Simulation summary

rev-vdW-DF2//r2SCAN+rVV10 gives tricarbonyl(trimethylenemethane)ruthenium adsorbed on a full inhibitor layer of aniline (bound by aniline → aniline*; 3.3 per nm²) on amorphous HfO2 with 6.7 F per nm² (1.19 nm² cell) (remark: not checked against measurements; one patch of a glass that a learned potential made; the slab has a lower form) an adsorption energy for molecular (undissociated) adsorption, negative if favorable of -0.52 eV.